## Si(100)-(2×1), with one H on each dimer atom, after adsorbing 2.5 HF per nm², removal of one surface atom as SiF3(g), 1.18 nm² cell
rev-vdW-DF2//r2SCAN+rVV10 results
remark: not checked against measurements; a rebuilt layer, which a real surface needn't reach; an upper bound
energy of removal at the most favourable site found, using surface ligands where any are needed: 2.70 eV